DD-r²SCAN run on rutile tin dioxide, sulfur-on-oxygen substitution, net magnetization 1 μB (q = +1), 0 μB (q = 0) (remark: one charge is never the lowest (negative U)) finished: configuration-coordinate difference ΔQ between the q = +1 and q = 0 equilibrium geometries = 2.90 amu^½ Å, largest atom displacement on changing charge state, +1/0 = 0.30 Å